Simulation summary

AgMg2GaSe4 (space group I-42m) was studied in hybrid DFT (HSE06), where its electronic permittivity equals 5.32, its refractive index equals 2.31, its birefringence equals 0.049, its reflectance below the gap equals 0.156 and its electronic polarisability equals 28.5 Å³ per formula unit.